DFT results

cubic Laves phase Fe₂Gd
functional: HSE06 hybrid DFT
mean atomic volume: 17.9 Å3/atom

cubic Laves phase Fe₂Lu
functional: PET-OMATPES (a learned potential that was trained on r2SCAN), at its own relaxed structure and not DFT's
mean atomic volume: 15.5 Å3/atom